{"formula": "C54-titanium disilicide", "case": "manganese-on-titanium substitution adjacent to a titanium vacancy, in the lowest form on its migration path", "xc": "RPBE", "remark": "not checked against measurements", "on-site magnetic moment of the solute [Bohr magnetons]": 0.0, "defect-induced change in total magnetic moment [Bohr magnetons]": 0.0}
{"formula": "gaseous ZrH", "case": "name: zirconium monohydride", "xc": "ωB97M-V//ωB97X-D3(BJ)", "remark": "not checked against measurements; a ground state's spin is unsure", "ionization energy without geometry relaxation [eV]": 6.43, "AIE [eV]": 6.42, "electron affinity (vertical) [eV]": 0.73, "EA (adiabatic) [eV]": 0.76}
{"formula": "amorphous SiOCN with 11% H (modelled as Si40O40N18C10H14)", "case": "reaction Si-C + NH3 → Si-NH2 + H-C of one molecule with one Si-C bond, at one 1.89 Å bond picked for a low transition state, with the attacked Si bonded to 2 O, 1 N and 1 C, and the leaving C to 2 H and 2 Si at angles of 101°, 111° and 118° to the bond", "xc": "r²SCAN+rVV10", "remark": "the glass is a bond-switching model", "zero-point contribution to the precursor-state energy (referenced to the gas-phase molecule and pristine glass) [eV]": 0.09, "ZPE of the transition state minus that of the free gas and the empty glass [eV]": 0.06, "change in zero-point energy on reaction (from the free molecule and the empty glass) [eV]": 0.11}
{"formula": "monolayer SnSe2 on a polar monolayer of α-In2Se3-type Ga2Se3", "case": "1×1 on 1×1 cells, the polar layer strained to fit, the polar layer's dipole towards SnSe2, which lies on its fourfold side", "xc": "r²SCAN+rVV10", "remark": "not checked against measurements; rough, as the gap is nearly or fully closed", "VBM energy difference ΔE_VBM (SnSe₂ minus polar layer) [eV]": -1.061, "E_V − E_vac for SnSe₂ (E_vac taken beneath the polar layer) [eV]": -7.510, "conduction band offset ΔE_c (SnSe₂ minus polar layer) [eV]": -1.482, "E_CBM(SnSe₂) − E_vac(below the polar layer) [eV]": -6.389}
{"formula": "B at the Σ5 (210)/[001] symmetric tilt GB in body-centred cubic W", "case": "most stable site, one solute atom per 0.90 nm²", "xc": "DFT (r2SCAN)", "distance from the B solute to the nearest W atom [angstrom]": 2.31, "Bader charge of the boron solute [e]": -1.16, "Voronoi polyhedral volume of the B solute atom [Å^3]": 10.6}
{"formula": "InGaZnO4", "sg": "P2/m", "case": "Zn on In's site, Ga and Zn ordered in rows, charge +1, spin 1, on the In site with 6 O at a mean 2.19 Å, about Cs symmetry, nucleus: Zn with 4 O at 1.95 to 2.06 Å, 2.06 Å from the atom with the most spin, mean of 2 alike", "xc": "r²SCAN on HSE06 geometries", "C_Q(⁶⁷Zn) [MHz]": 17.9, "Voronoi spin population of the atom [electrons]": 0.040}
{"formula": "one Ru atom on free-standing pristine monolayer 1H-MoS2, at 4% biaxial tension", "xc": "rev-vdW-DF2 on r²SCAN+rVV10 geometries", "remark": "not checked against measurements; assumes that the spin changes freely", "E_b for penetration through the sheet, from the landing site [eV]": 0.95, "penetration barrier through the sheet from the most stable site [eV]": 1.25}
{"formula": "reaction BH₃* + Cl* → BH₂* + HCl* on the Mo(321) surface", "xc": "harmonic transition-state theory on RPBE//rev-vdW-DF2", "remark": "the barrier may be too low, as DFT didn't follow the whole path", "log₁₀(k_1/s⁻¹), forward step, per site with θ = 1 for each adsorbed reactant, T = 200 °C": -14.1, "log₁₀(k_1/s⁻¹), forward step, per site with θ = 1 for each adsorbed reactant, T = 300 °C": -9.0, "log₁₀(k_1/s⁻¹), forward step, per site with θ = 1 for each adsorbed reactant, T = 400 °C": -5.4, "log10 of the reverse rate constant in s⁻¹ at 300 °C, per site at unit coverages": 8.2}
{"formula": "the Si adatom on Nb/Si-terminated C40 NbSi2(11-20)", "case": "ideal cut, lowest-energy termination", "xc": "DFT (r2SCAN)", "remark": "not checked against measurements; this ideal face wouldn't be stable in equilibrium", "Vineyard prefactor for hopping across [001] [THz]": 160, "imaginary frequency of the transition state across [001] (absolute value) [THz]": 3.4}
{"formula": "N_O in a-In₂O₃", "case": "at an O site originally bonded to In at 2.12 Å, In at 2.12 Å, In at 2.18 Å, In at 2.25 Å", "xc": "HSE06 (relaxed in HSE06)", "remark": "a learned potential made the glass; not checked against measurements, and a related check on crystals missed; the RPA puts such levels lower in energy; one site in one model", "trap depth E_c − E_t (+/-) [eV]": 0.67}
{"formula": "bare (100) face of TiN", "case": "reaction [C4H9S]* + Mo(NtBu)2(NMe2)2 → NMe2* + [C4H9S]Mo(NtBu)2(NMe2) (Mo(NtBu)2(NMe2)2 = bis(tert-butylimido)bis(dimethylamido)molybdenum) at a full inhibitor layer of butanethiol (bound by BuSH → C4H9S* + ½ H2; 5.6 per nm²), 1.78 nm² cell, gas at 10 Pa", "xc": "transition-state theory on optB88-vdW//r²SCAN+rVV10", "remark": "not checked against measurements; from a constrained structure, not a true saddle; the reference layer relaxed to a lower form; with estimated vibrations", "base-10 logarithm of the unimolecular rate constant from the adsorbed state in s⁻¹ at 250 °C": -72.6}
{"formula": "LiCu₂Ge", "sg": "Fm-3m", "case": "(110) top surface, current along [1-10], single crystal with fully diffuse surfaces", "xc": "r²SCAN + a Boltzmann size-effect model", "remark": "not checked against measurements; its bulk resistivity comes from a calculation that missed its lab check", "thin-film resistivity at 295 K and 5 nm thickness [uOhm cm]": 13.0, "thin-film resistivity at 295 K and 10 nm thickness [uOhm cm]": 10.2, "thin-film resistivity at 295 K and 20 nm thickness [uOhm cm]": 8.58}
{"formula": "bare α-Al2O3(0001)", "case": "Ga atom (in C4H10Ga; bonded to 2 C, and to 2 O of the surface) of reacted GaEt3 (split into C4H10Ga (on Al and O) and C2H5 (on Al)), coverage 0.73 per nm²", "xc": "r²SCAN ΔSCF on r²SCAN+rVV10 geometries", "remark": "not checked against measurements; other products may be lower", "core-level Ga 2p3/2 binding-energy shift (relative to Ga bonded to 3 C in gaseous GaEt3) [eV]": 0.30, "initial-state part of the Ga 2p3/2 shift (relative to Ga bonded to 3 C in gaseous GaEt3) [eV]": 1.02, "final-state (screening) part of the Ga 2p3/2 shift (relative to Ga bonded to 3 C in gaseous GaEt3) [eV]": -0.72}
{"formula": "gaseous OsI", "case": "name: osmium monoiodide", "xc": "binary-encounter-Bethe (BEB) theory on Hartree-Fock orbitals with an ωB97M-V threshold", "remark": "not checked against measurements; its ionization threshold is unsure; Hartree-Fock's electronic state may differ from DFT's", "total electron impact ionisation cross-section at 70 eV [Å²]": 11.8, "total electron impact ionisation cross-section at 100 eV [Å²]": 11.0, "total electron impact ionisation cross-section at 200 eV [Å²]": 8.28, "total electron impact ionisation cross-section at 500 eV [Å²]": 4.70, "total electron impact ionisation cross-section at 1000 eV [Å²]": 2.81}
{"formula": "gas-phase dissociative electron attachment e⁻ + MoCpMe → MoMe + Cp⁻", "xc": "B2GP-PLYP-D3(BJ)//ωB97X-D3(BJ)", "remark": "not checked against measurements", "thermochemical reaction threshold ΔE(0 K) [eV]": 1.70}
{"formula": "zb-AlN:Mg,Ti with Mg on 25% and Ti on 25% of cation sites", "case": "stress-free, one quasi-random Al24Mg12Ti12N48 cell", "xc": "r²SCAN+rVV10", "effective coordination number around Al": 3.9, "mean bond length around Al [angstrom]": 1.900, "effective coordination number around Ti": 3.9, "mean bond length around Ti [angstrom]": 1.920, "effective coordination number around Mg": 3.9, "mean bond length around Mg [angstrom]": 2.057}